According to r2SCAN with a full core hole, an O atom (neighbours Zn at 1.93 Å (which has 4 O), Zn at 1.96 Å (4 O), In at 2.17 Å (6 O), In at 2.35 Å (6 O)) in a-In-Zn-O (cation ratio In:Zn = 1:2) (undefected host, quenched structure no. 3, broadening width 1 eV, energies corrected to reproduce the experimental peak in ZnO) (remark: such values missed their lab check; a learned potential made the glass) has an O K-edge XANES onset energy at σ = 0.25 Mb of 531.57 eV, an absorption-weighted mean photon energy ⟨E⟩ at the O K edge from 528 to 548 eV of 538.59 eV, an oxygen K-edge absorption peak energy (1st of 4 peaks) of 533.5 eV, an energy of the 2nd of 4 maxima in the oxygen K-edge X-ray absorption spectrum of 536.7 eV, an energy position of peak 3 of 4 in the O K-edge absorption spectrum of 538.5 eV and an O K-edge XAS peak position (4th of 4 peaks) of 543.4 eV.